{"formula": "As2In6P3Sb", "sg": "C2/m", "xc": "HISS+SOC", "remark": "doubtful: the cell and its end members may not have kept one structure", "ΔH_mix relative to In2PSb (C2/m) and In2PAs (C2/m) [meV per atom]": 7.102}